Calculated properties

At the Stillinger-Weber (force field) level, Cd2ZnSeTe2 in Imm2 shows a lowest optical phonon frequency at Γ (imaginary shown as negative) of 65.75 cm⁻¹. At the PET-OMat-S (machine-learned potential) level, CrWNb₂N₂ in P4mm, tetragonal shows a lowest optical phonon frequency at Γ (imaginary shown as negative) of 118.6 cm⁻¹. According to PET-MAD-S 1.6 (machine-learned potential), WGeSi in I4mm, tetragonal has a lowest optical phonon frequency at Γ (imaginary shown as negative) of 188.7 cm⁻¹. According to PBEsol, ordered HgS₀.₄Se₀.₄Te₀.₂ in Imm2, orthorhombic has a lowest optical phonon frequency at Γ (imaginary shown as negative) of 13.39 cm⁻¹. At the PET-OMAD-S (machine-learned potential) level, Pb2SSe in C2/m shows a lowest optical phonon frequency at Γ (imaginary shown as negative) of 36.13 cm⁻¹. At the PBEsol level, Ga3AlIn2N6 in P31m shows a lowest optical phonon frequency at Γ (imaginary shown as negative) of 116.8 cm⁻¹. At the PBEsol level, PdPtFe₂ in Pmmm, orthorhombic shows a lowest optical phonon frequency at Γ (imaginary shown as negative) of 91.48 cm⁻¹. According to PBEsol, Ti2PtNiGe2 in R3m has a lowest optical phonon frequency at Γ (imaginary shown as negative) of 109.3 cm⁻¹. According to PBEsol, Ga2CS in R3m has a lowest optical phonon frequency at Γ (imaginary shown as negative) of 98.29 cm⁻¹. According to PET-MAD-S 1.6+D3(BJ) (machine-learned potential), BiSb₃Se₃Te₃ in Cm, monoclinic has a lowest optical phonon frequency at Γ (imaginary shown as negative) of 37.08 cm⁻¹. According to PBE, TaSiC₂ in P6₃mc, hexagonal has a lowest optical phonon frequency at Γ (imaginary shown as negative) of 56.00 cm⁻¹. At the PET-OMAD-S (machine-learned potential) level, PbCaS₂ in R3̄m, rhombohedral shows a lowest optical phonon frequency at Γ (imaginary shown as negative) of 70.86 cm⁻¹. At the SevenNet-l3i5 (machine-learned potential) level, NiRuSi₄ in P4/mmm, tetragonal (remark: doubtful: it relaxed to a cell whose proportions differ from the given one's by over 8%) shows a lowest optical phonon frequency at Γ (imaginary shown as negative) of 144.3 cm⁻¹. At the SevenNet-l3i5 (machine-learned potential) level, Fe₆Mn in C2/m, monoclinic shows a lowest optical phonon frequency at Γ (imaginary shown as negative) of 132.6 cm⁻¹. According to SevenNet-0 (machine-learned potential), NiPdSi₂ in Pmn2₁, orthorhombic (remark: doubtful: it relaxed to a cell whose proportions differ from the given one's by over 8%) has a lowest optical phonon frequency at Γ (imaginary shown as negative) of 82.94 cm⁻¹. At the MACE-MPA-0 (machine-learned potential) level, AlBi₂TiO₆ in R3̄, rhombohedral shows a lowest optical phonon frequency at Γ (imaginary shown as negative) of 85.03 cm⁻¹. According to PET-OMAD-S+D3(BJ) (machine-learned potential), ordered Hf₀.₂₅Ti₀.₇₅NCl in Cmm2, orthorhombic has a lowest optical phonon frequency at Γ (imaginary shown as negative) of 70.00 cm⁻¹. According to PET-OMAD-S (machine-learned potential), Nb₂Zr in Fmmm, orthorhombic has a lowest optical phonon frequency at Γ (imaginary shown as negative) of 58.58 cm⁻¹. At the MACE-MPA-0 (machine-learned potential) level, MoTi₃N₂ in Imm2, orthorhombic shows a lowest optical phonon frequency at Γ (imaginary shown as negative) of 141.7 cm⁻¹. At the PBE level, HfTiSi2C4 in P3m1 shows a lowest optical phonon frequency at Γ (imaginary shown as negative) of 40.43 cm⁻¹. At the PET-OMAD-S (machine-learned potential) level, WVSi₄ in C2/m, monoclinic shows a lowest optical phonon frequency at Γ (imaginary shown as negative) of 194.4 cm⁻¹. According to PET-OMat-S (machine-learned potential), NbWMo2 in Cmmm has a lowest optical phonon frequency at Γ (imaginary shown as negative) of 96.68 cm⁻¹. At the PBEsol level, AgNaCl₂ in P4/mmm, tetragonal shows a lowest optical phonon frequency at Γ (imaginary shown as negative) of 49.63 cm⁻¹. According to EAM (force field), Al₄CuAu in I422, tetragonal has a lowest optical phonon frequency at Γ (imaginary shown as negative) of 14.46 cm⁻¹.